First-principles data

## cadmium zinc oxide CdZn5O6 (P3m1), neutral Zn vacancy (site 3 of 5), supercell size: 36 atoms
PBE results
remark: doubtful: the moment doesn't fit the electron count, so bands are partly filled on this k-mesh
M_tot per cell: 1.75 μB
maximum local spin moment: 0.330 μB

## Cs2AgCrCl6 (P-3m1), neutral Cs interstitial, 30-atom cell
PBE results
M_tot per cell: 10 μB
maximum local spin moment: 3.597 μB

## GaIn6P7 (R3m), neutral P vacancy (site 1 of 7), 42-atom cell
r2SCAN+rVV10 results
remark: doubtful
M_tot per cell: 0.333 μB
maximum local spin moment: 0.027 μB

## hafnon (HfSiO4), O-site P, substitution level 1/24
r2SCAN results
M_tot per cell: 1 μB
maximum local spin moment: 0.293 μB

## AlB3N4 (Pm), neutral N vacancy (site 1 of 4), supercell size: 32 atoms
LDA results
M_tot per cell: 0.999 μB
maximum local spin moment: 0.051 μB

## rhombohedral TiBaO3 (R3m), neutral Ti vacancy, 35-atom simulation cell, +1.2% equibiaxial strain parallel to (0001)
PBE results
M_tot per cell: 4.001 μB
maximum local spin moment: 0.269 μB

## yttrium scandium indium nitride YSc3InN5 (Cm), neutral Sc vacancy (site 3 of 3), supercell size: 30 atoms
LAK results
remark: doubtful: the moment doesn't fit the electron count, so bands are partly filled on this k-mesh
M_tot per cell: 2.308 μB
maximum local spin moment: 0.297 μB

## AlAsN2O (Cc), Cd substituting for Al, 1 in 6
PBE+D3(BJ) results
M_tot per cell: 1 μB
maximum local spin moment: 0.337 μB